Task: estimate the PBEsol result for the band of the Si-B stretch of B bonded to two Cl and Si (mixed with the symmetric B-Cl stretch of Cl bonded to B; one mode per cell) at the reacting site after the step Si-H* + BCl3 → Si-BCl2* + HCl on H-passivated Si(100)-2×1 surface made up of H–Si–Si–H dimers (cell area 1.2 nm²) (remark: not checked against measurements; the product may have lower forms).
Answer: surface-normal component of the infrared intensity per cell 54 km/mol

Q: What does PBEsol give for the band of the bend of CH bonded to two C (mixed with the C-C stretch of CH bonded to two C; the highest in wavenumber of 7 such; one mode per cell) at the reacting site after the step O-H* + SiPh(OMe)3 → O-SiPh(OMe)2* + MeOH on α-cristobalite SiO2(101) with 4.9 single silanols per nm² (1.6 nm² cell) (remark: not checked against measurements; the product may have lower forms; rough, from few k-points)?
A: The infrared intensity per cell, sum of the two in-plane polarizations is 8.3 km/mol.